{"formula": "amorphous InGaZnO4", "case": "O atom (of a hydroxyl; neighbours Ga at 1.96 Å (which has 5 O), Zn at 2.12 Å (4 O), In at 2.40 Å (5 O); H at 0.996 Å; 1.0 Å from the defect) at interstitial H (charge +1; as a hydroxyl; nearest metals Ga at 2.5 Å, Zn at 2.6 Å, Zn at 2.7 Å, In at 2.7 Å and Zn at 3.1 Å)", "xc": "r²SCAN with half a core hole", "remark": "such values missed their lab check; a learned potential made the glass", "ΔE_onset (O K-edge XAS, relative to the same atom without the defect) [eV]": 2.17, "shift of the intensity-weighted mean energy of the O K-edge absorption vs. the same atom with the defect absent [eV]": 1.13}